DFT results

According to scalar-relativistic CCSD(T), an isolated Mo⁰–Pd⁰ atom pair (head-on approach along the lowest potential curve found, at the stated c.m. energy) (remark: not checked against measurements; less sure, as one determinant describes the pair poorly) has a distance of closest approach (at 1 eV) of 1.886 Å and a distance of closest approach (at 3 eV) of 1.788 Å.
At the scalar-relativistic r²SCAN level, an isolated Mn⁰–Re⁰ atom pair (head-on approach along the lowest potential curve found, at the stated c.m. energy) (remark: not checked against measurements; lacks spin-orbit coupling, which matters here) shows a distance of closest approach (at 1 eV) of 1.694 Å, a distance of closest approach (at 3 eV) of 1.584 Å, a distance of closest approach (at 10 eV) of 1.428 Å, a distance of closest approach (at 30 eV) of 1.257 Å and a distance of closest approach (at 100 eV) of 1.043 Å.
According to scalar-relativistic ωB97M-V, an isolated Br⁰–In⁰ atom pair (head-on approach along the lowest potential curve found, at the stated c.m. energy) (remark: not checked against measurements) has a distance of closest approach (at 1000 eV) of 0.667 Å and a distance of closest approach (at 3000 eV) of 0.4718 Å.
According to scalar-relativistic r²SCAN, an isolated Cu⁰–Hf⁰ atom pair (head-on approach along the lowest potential curve found, at the stated c.m. energy) (remark: not checked against measurements; lacks spin-orbit coupling, which matters here) has a distance of closest approach (at 1 eV) of 1.833 Å, a distance of closest approach (at 3 eV) of 1.723 Å, a distance of closest approach (at 10 eV) of 1.528 Å, a distance of closest approach (at 30 eV) of 1.312 Å and a distance of closest approach (at 100 eV) of 1.068 Å.